harmonic transition-state theory on r2SCAN+rVV10//rev-vdW-DF2 predicts that the loss of one H atom from adsorbed CH<sub>3</sub>CHNH to the Pt(111) surface, leaving CH<sub>3</sub>CNH* and H* (remark: the same calculation in rev-vdW-DF2 missed its lab check on barriers) has a log10 of the forward rate constant in s⁻¹ (200 °C) of 7.4, a log10 of the forward rate constant in s⁻¹ (300 °C) of 8.6, a log10 of the forward rate constant in s⁻¹ (400 °C) of 9.4, a log10 of the backward rate constant in s⁻¹ (300 °C, per site at unit coverages) of 2.3 and a log10 of the reaction probability per collision from the gas (300 °C) of 0.0.
harmonic transition-state theory on r2SCAN+rVV10//rev-vdW-DF2 gives the reaction Al(C2H5)(Cp)* → Al(Cp)* + C2H5* on Al-terminated Ni2Al3(10-11) (remark: the same calculation in rev-vdW-DF2 missed its lab check on barriers; an adsorbate's ring lies on the surface, and has nearly left its metal; the barrier may be far too high, as the path may not begin at the reactant's lowest pose) a log10 of the forward rate constant in s⁻¹ (200 °C) of 5.7, a log10 of the forward rate constant in s⁻¹ (300 °C) of 6.9 and a log10 of the forward rate constant in s⁻¹ (400 °C) of 7.8.
r2SCAN on r2SCAN+rVV10 geometries predicts that an O atom (in HO2; bonded to O, and to Zn of the surface; accepting an H bond from O) of reacted H2O2 (split into HO2 (on Zn) and H (on O)) on ZnO(0001) (wurtzite, hydroxylated, 5.6 bridging OH/nm²) (adsorbate coverage of 0.92 per nm²) (remark: the slab has an unscreened polarization field; other products may be lower; less sure, as electrons probably drifted into a level that the hole pulls down) has a Bader charge of O (with the core hole, counting its charge) of -0.35 e and an adsorbate's gain of Bader electrons with the core hole (which overstates the charge transfer) of 0.43.
HSEsol predicts that Bi<sub>B</sub> in zinc-blende BAs (most favourable atomic arrangement for each defect charge) (remark: not checked against measurements) has an isotropic principal value of the elastic dipole (positive if it expands the crystal) (charge +2, Fermi level at the valence band top) of 26.0 eV.
RPBE predicts that Re_5/NiAl(110) (clean surface) (lowest-energy structure found, unreacted with the surface) (remark: the same calculation in r2SCAN+rVV10 missed its lab check) has a binding energy per atom against isolated adatoms (positive if bound) of 1.73 eV, an energy to detach one atom as an isolated adatom of 1.76 eV, an energy per atom relative to the bulk metal of 1.96 eV, a binding energy per atom against free atoms (positive if bound) of 5.08 eV and an energy to split into adsorbed clusters of 3 and 2 atoms of 3.27 eV.
RPBE//rev-vdW-DF2 gives CH<sub>2</sub>CC(ads) → CHCC(ads) + H(ads) on Al/Cu-terminated η2-CuAl(001) in the b < c < a axis setting an activation barrier from the adsorbed reactant of 1.16 eV.
r2SCAN on HSE06 geometries predicts that Sc on Hf's site next to Ta on Hf's site in monoclinic HfO2 [P21/c] (charge +1, spin 1/2, about C1 symmetry, nucleus: O with 2 Hf at 2.14 to 2.24 Å and 1 Sc at 2.19 Å, with the most spin) has a quadrupole coupling eQVzz/h of ¹⁷O of -11.7 MHz and a net spin on the atom (in its Voronoi cell) of 0.683 electrons.
r2SCAN+rVV10//rev-vdW-DF2 gives the reaction AlH(CH3)2* + RuF5* → AlH(CH3)2F* + RuF4* on Al/Ru-terminated RuAl(110) (remark: this method puts whole depositions too far uphill; the energy of spin polarization is rev-vdW-DF2's; the slab's lower magnetic state isn't used) a reaction energy (each species adsorbed separately) of -0.99 eV.
DD-PBE0 on HSE06 geometries gives the Cr<sub>i</sub>-Zn<sub>Si</sub> associate in Si (charge 0, spin 2, about Cs symmetry, nucleus: Zn with 4 Si at 2.28 to 2.53 Å and 1 Cr at 2.45 Å, part of the defect, 2.45 Å from the atom with the most spin) (remark: the isotropic part lacks core polarization) an isotropic ⁶⁷Zn hyperfine coupling a of -0.29 MHz and an axial ⁶⁷Zn hyperfine coupling b (A∥ = a + 2b) of -1.32 MHz.
r2SCAN-D4//ωB97X-D3(BJ) gives the gas-phase dissociative ionization e⁻ + Si(GeH3)(NMe2)3 → Si(GeH3)(NMe2)2⁺ + NMe2 + 2 e⁻ (remark: not checked against measurements) a thermochemical threshold energy at 0 K of 9.02 eV.
r2SCAN + harmonic transition-state theory gives a Si dangling bond with three Si back-bonds in the near-interface region of Si(001) covered by HfSiO<sub>4</sub> (0.5 Å into the Si from interface 2, the lower (001) face of Si against HfSiO4, total charge 0, reaction: Si-H + H′2 → Si-H′ + HH′) (remark: one path at one site in one model; only H's modes are counted; no tunnelling; the same calculation in HSE06 missed its lab check) a kinetic isotope effect on the forward rate, hydrogen over deuterium (at 125 °C) of 2.6, a kinetic isotope effect on the forward rate, hydrogen over deuterium (at 400 °C) of 2.2, a kinetic isotope effect on the reverse rate, hydrogen over deuterium (at 125 °C) of 2.5 and a kinetic isotope effect on the reverse rate, hydrogen over deuterium (at 400 °C) of 2.2.
PBE0-D3(BJ)/SMD//B3LYP-D4 gives the aqueous reaction H2O2 + Si(OH)3(Si(GeH3)2(SiH3)) → H2O + Si(OH)3(OSi(GeH3)2(SiH3)) (undissociated molecules at 1 mol/L in pure water, no explicit solvent) (remark: checked against only a few measurements) a Gibbs energy of reaction at 25 °C of -487.4 kJ/mol.
r2SCAN+rVV10 predicts that SiH3(NMe2) adsorbed on GaAs(100)-(2×2), ending in As-S pairs (non-dissociative adsorption, θ = 0.78 nm⁻²) (remark: not checked against measurements) has an adsorption energy (negative if bound) of -0.54 eV.
optB86b-vdW on r2SCAN geometries predicts that Sn migration by the vacancy mechanism in HfN [Fm-3m] (on Hf's site, paired with a vacancy of Hf, rich limits set by the pure elements or spontaneous vacancies, ignoring other compounds) (remark: the same calculation in r2SCAN missed its lab check; diffusion in real samples may be far faster) has an activation energy of diffusion with equilibrium vacancies (Hf-rich) of 5.45 eV and an activation energy of diffusion with equilibrium vacancies (N-rich) of 3.79 eV.
RPBE ΔSCF on r2SCAN+rVV10 geometries gives a C atom (bonded to 3 H and Ga; one of 2 alike) of intact adsorbed GaMe3 on bare Co(0001) surface (adsorbate coverage of 1.19 per nm²) (remark: its lab check passed, but had no case like this; at best metastable, as a reacted form is lower) a core-level C 1s binding energy (from the Fermi level, calibrated to one measured line) of 282.95 eV.
LDA predicts that polar orthorhombic (Pca21) HfO2 with Ba on 6.25% of the cation sites and Nb on 12.5% of the cation sites (stress-free, one quasi-random Hf26Nb4Ba2O64 cell) (remark: not checked against measurements) has a mean optical permittivity of 5.45.